First-principles data

Compound & System & Functional & Remark & Oxygen K-edge absorption threshold shift ΔE relative to the same atom in the absence of the defect [eV] & Shift of the intensity-weighted mean energy of the O K-edge absorption vs. the same atom with the defect absent [eV] \\
\hline
a-InGaZnO4 model prepared by cooling at 3 K/ps & O atom (of a hydroxyl; neighbours Ga at 1.87 Å (which has 4 O), Zn at 2.00 Å (4 O); H at 0.989 Å; 0.99 Å from the defect) at interstitial H (charge +1; as a hydroxyl; nearest metals Ga at 2.3 Å, Zn at 2.4 Å, Zn at 2.5 Å, Ga at 2.6 Å and Zn at 3.2 Å) & r2SCAN with a full core hole & such values missed their lab check; a learned potential made the glass & 1.29 & 1.11 \\